Simulation summary

Formula; Space group; Theory; Real dielectric function ε_1(633 nm); Dielectric loss factor ε″ at 633 nm wavelength
tetragonal Mg₄InGa; P4/mmm; r2SCAN; 15; 3.0
LaPd4Cu; Cmmm; r2SCAN; 0.71; 25